Calculated properties

formula, symmetry, functional, remark, formation energy [eV/atom], lab value
ordered Sn0.5Si0.5O2, P2, PBEsol, -, -2.07, -
SrGa2 (strontium digallide), P6/mmm, PBEsol, -, -0.52, -
alpha-magnesium hydride, -, LDA, doubtful: it includes the strain energy of another functional's geometry, -0.31, formation enthalpy = -75.31 kJ/mol
K3NbO8 (potassium niobium oxide), I-42m, SCAN, doubtful: it includes the strain energy of another functional's geometry, -1.61, -